Computed values

Cs2HgI4 (caesium tetraiodomercurate) (#11) / r2SCAN+rVV10 / bulk modulus: 11 GPa